Simulation summary

| Formula | Space group | Case | expt. | Method | Remark | Calculated band gap [eV] |
|---|---|---|---|---|---|---|
| NbWO4 | Cmmm | - | - | HSE06 | - | 0.00 |
| LiScSTe | P3m1 | - | - | HSE06 | - | 1.79 |
| Cu3Au-type NbIr3 | - | +2% uniaxial strain along [110] | - | OFR2 | - | 0.00 |
| AgCuSi | F-43m | - | - | LDA | - | 0.00 |
| Zr6Mn2FeRh3 | Cmmm | - | - | OFR2 | - | 0.00 |
| Nb2TiSiC4 | P3m1 | +1.5% shear strain between [1-100] and [0001] | - | LDA+SOC | - | 0.00 |
| MoZn2Al | P4/mmm | +1.5% shear strain between [100] and [001] | - | HSE06 | - | 0.00 |
| CsMgAgS2 | Cmme | -1.5% biaxial strain in the (010) plane | - | r2SCAN | - | 2.70 |
| tetragonal PbTiO3 | P4mm | +2% uniaxial strain along [100], other dimensions held | - | DD-r2SCANH | - | 3.45 |
| orthorhombic SrZrO3 | Pnma | +6.75% shear strain between [010] and [100] | - | PBEsol | - | 3.54 |
| rhombohedral AlF3 | - | - | band gap 11.0 eV (approximate value) | sX-LDA | - | 10.45 |
| BaCF | C2/m | -1.2% biaxial strain in the (001) plane | - | PBEsol | - | 3.31 |
| ZrTiCo2Si2 | Imma | - | - | OFR2 | - | 0.00 |
| HfVN2 | Pmmn | - | - | r2SCAN | not the ground state; doubtful | 0.00 |
| ScGe2TaO8 | I-4 | - | - | B3LYP | - | 5.49 |
| spinel MgV2O4 | Fd-3m | -1.6% uniaxial strain along [001] | - | r2SCAN | not the ground state | 0.00 |